Computed values

| formula | method | band gap energy Eg at T = 300 K (phonons calculated with r2SCAN) [eV] |
|---|---|---|
| chalcopyrite silver aluminum sulfide | HSE06's gap, shifted by Allen-Heine-Cardona theory (r²SCAN) and a learned potential's expansion (of a structure that only it relaxed) | 2.93 |